## 6R-calcium disilicide, Va_Si (q = 0) (site 1 of 2), 24-atom cell, Si-rich
revTPSS results
remark: doubtful: it includes the strain energy of another functional's geometry
formation enthalpy: 0.92 eV

## Ca2PdAl3 in P63/mmc, (10-10) surface, 4.8 Å film
HSE03 results
E_vac − EF: 3.17 eV

## La2Rh3AuGa4 in P-4m2, Va_Rh (q = 0) (4-fold site), 30-atom cell, from the pure elements
PET-OMat-S (machine-learned potential) results
formation enthalpy: 1.27 eV

## Ti2WTa2C5 in R-3m, Va_Ta (q = 0), 40-atom cell
HSE results
DOS within ~0.4 eV of EF: 0.192 states/eV per atom

## MgBePbGeP4 in I-4
r²SCAN results
c33: 103.9 GPa
c44: 53.47 GPa
ΔH_mix relative to MgBePb2P4 (I-4) and MgBeGe2P4 (I-4): -12.50 meV/atom
polycrystalline Poisson's ratio ν (Hill average): 0.259
polycrystalline longitudinal elastic wave velocity vl: 5.431 km s⁻¹
shear sound speed (polycrystalline): 3.098 km s⁻¹

## K2VBr6 in C2/m, (1 1 0) surface, 11.7 Å film
HSE results
magnetic moment per atom: 0.11 μ_B/atom

## V2MoS6 in C2/m, sheet, 1 layer
r²SCAN results
remark: doubtful: it includes the strain energy of another functional's geometry
heat of formation: -0.91 eV per atom

## Na2CdTiO4 in I-4, N_O, 1 in 16
r²SCAN results
cell length a: 5.105 Å
lattice constant c: 9.271 Å
mean dopant–nearest-neighbour distance: 1.934 Å
per-atom volume change ΔV/V0: 0.817 %